Computed values

When a 2D sheet of O6 Pb2 Sn3 Sr1 is calculated with GGA-PBE (remark: doubtful: the cell and its end members may not have kept one structure), the ΔE_mix vs. isostructural 2D PbSnO2 and 2D SrSnO2 is -19.24 meV atom⁻¹.